r2SCAN+rVV10//rev-vdW-DF2 run on MoO(NH)Cl₃* → MoO(HCl)NCl₂* on the Mo/N-terminated β-Mo₂N(001) surface (remark: the same calculation in rev-vdW-DF2 missed its lab check; no saddle was found on the path; the top lies below the separated reactants or products) finished: peak energy of the proposed reaction pathway with respect to the adsorbed reactant = 1.33 eV
r2SCAN+rVV10//rev-vdW-DF2 run on the reaction MoF5* → MoF4* + F* on Mo(111) (remark: the same calculation in rev-vdW-DF2 missed its lab check; it probably has a faster way to split; no saddle, as the path falls straight to the products; a reactant or product has no intact minimum; further bonds break past the saddle) finished: peak energy of the proposed reaction pathway with respect to the adsorbed reactant = 0.13 eV, maximum energy along the proposed reaction path, relative to the gas-phase reactant = -5.49 eV
RPBE//rev-vdW-DF2 run on dissociation of Al(CH₃CH(CH₂)CH₃)3Cl* into Al(CH₃CH(CH₂)CH₃)3* and Cl* on Al-terminated θ-CuAl₂(001) (remark: no saddle was found on the path) finished: peak energy of the proposed reaction pathway with respect to the adsorbed reactant = 0.51 eV
rev-vdW-DF2 run on the reaction Al(CH3CH(CH2)CH3)2(CH2CHCH2)* → Al(CH3CH(CH2)CH3)(CH2CHCH2)* + CH3CH(CH2)CH3* on Al/Rh-terminated RhAl(110) (remark: this method missed its lab check; a bond is so stretched that an adsorbate may be little more than its pieces; no saddle was found on the path) finished: peak energy of the proposed reaction pathway with respect to the adsorbed reactant = 0.25 eV
RPBE//rev-vdW-DF2 run on the reaction Al(C2H5)2Br* → Al(C2H5)Br* + C2H5* on Al-terminated Al3Ta(110) (remark: no saddle was found on the path) finished: peak energy of the proposed reaction pathway with respect to the adsorbed reactant = 0.04 eV, maximum energy along the proposed reaction path, relative to the gas-phase reactant = -0.51 eV
RPBE//rev-vdW-DF2 run on F transfer from Al(CH₃CH(CH₂)CH₃)2F* to the Al/Ni-terminated NiAl(110) surface to give Al(CH₃CH(CH₂)CH₃)2* and F* (remark: no saddle was found on the path; the top lies below the separated reactants or products) finished: peak energy of the proposed reaction pathway with respect to the adsorbed reactant = 0.33 eV, maximum energy along the proposed reaction path, relative to the gas-phase reactant = 0.16 eV
r2SCAN+rVV10//rev-vdW-DF2 run on surface dissociation of adsorbed I2 to 2 adsorbed I atoms on the silicon-terminated (111) facet of NiSi₂ (remark: the same calculation in rev-vdW-DF2 missed its lab check; no saddle was found on the path; the top lies below the separated reactants or products) finished: peak energy of the proposed reaction pathway with respect to the adsorbed reactant = -0.05 eV, maximum energy along the proposed reaction path, relative to the gas-phase reactant = -1.00 eV
r2SCAN+rVV10//rev-vdW-DF2 run on BH* dissociation to B* and H* on the Rh(211) surface (remark: the same calculation in rev-vdW-DF2 missed its lab check; no saddle was found on the path; the slab's lower magnetic state isn't used) finished: peak energy of the proposed reaction pathway with respect to the adsorbed reactant = 0.00 eV
rev-vdW-DF2 run on the reaction Ir(cyclo[CCHCHCHCH])(CO)2* → Ir(CO)2* + cyclo[CCHCHCHCH]* on Ir(211) (remark: this method missed its lab check; no saddle, and the path may rise further) finished: peak energy of the proposed reaction pathway with respect to the adsorbed reactant = 0.49 eV
optB88-vdW//rev-vdW-DF2 run on reaction Ru(tmm)(CO)3* → Ru(tmm)(CO)2* + CO* on Ru(0001) precovered with 7.5 H per nm², 1.59 nm² cell, tmm: trimethylenemethane (remark: the same calculation in rev-vdW-DF2 missed its lab check on clean surfaces' barriers; an adsorbed state may be short-lived; no saddle, as the path falls straight to the products) finished: peak energy of the proposed reaction pathway with respect to the adsorbed reactant = 0.03 eV
optB88-vdW//rev-vdW-DF2 run on reaction Ti(HN(CH3)2)Cp(NH)* → TiCp(NH)* + HN(CH3)2* on N/Ti-terminated TiN(100) (remark: the same calculation in rev-vdW-DF2 missed its lab check; no saddle, as the path falls straight to the products) finished: peak energy of the proposed reaction pathway with respect to the adsorbed reactant = 0.31 eV
RPBE//rev-vdW-DF2 run on reaction Ni(dmap)* → Ni* + dmap* on Ni(111), dmap: 1-dimethylamino-2-propoxide (remark: close to its periodic image, so may depend on the cell's size; no saddle, as the path falls straight to the products) finished: peak energy of the proposed reaction pathway with respect to the adsorbed reactant = 1.28 eV
rev-vdW-DF2 run on *Al(CH₃CH(CH₂)CH₃)3Cl → *Al(CH₃CH(CH₂)CH₃)2Cl + *CH₃CH(CH₂)CH₃ on Al₃Ti(110) (Al-terminated) (remark: this method missed its lab check; no saddle, as the path falls straight to the products) finished: peak energy of the proposed reaction pathway with respect to the adsorbed reactant = 0.32 eV
r2SCAN+rVV10//rev-vdW-DF2 run on reaction SiI3* → SiI2* + I* on Si-terminated ZrSi2(021) (axes c < a < b) (remark: the same calculation in rev-vdW-DF2 missed its lab check; no saddle, as the path falls straight to the products; the top lies below the separated reactants or products) finished: peak energy of the proposed reaction pathway with respect to the adsorbed reactant = -0.02 eV
optB88-vdW//rev-vdW-DF2 run on dissociation of adsorbed SiClF₂ into adsorbed SiClF and F on the Co/Si-terminated CoSi(100) surface (remark: the same calculation in rev-vdW-DF2 missed its lab check; no saddle was found on the path; the top lies below the separated reactants or products) finished: peak energy of the proposed reaction pathway with respect to the adsorbed reactant = 0.50 eV
rev-vdW-DF2 run on scission of ScI* into Sc* and I* on an Al₃Sc(111) surface exposing both Al and Sc (remark: this method missed its lab check; no saddle was found on the path) finished: peak energy of the proposed reaction pathway with respect to the adsorbed reactant = 0.87 eV